GGA-PBEsol run on GaAl5PAs5 [R3, no. 146], neutral arsenic vacancy defect (site 2 of 3), relative to the pure elements, supercell of 24 atoms finished: formation energy E_f = 3.58 eV
GGA-PBEsol run on Cd3Se2Te(010) surface [Fdd2, no. 43], 19.8 Å thin film finished: ionization energy = 5.50 eV
MS1 run on CsInBr3 [P-1] finished: electron effective mass m* = 1.13 m_0
MS1 run on YCuS2(11-20) surface [P3m1, no. 156], 5.8 Å thin film finished: CBM depth below vacuum = 2.96 eV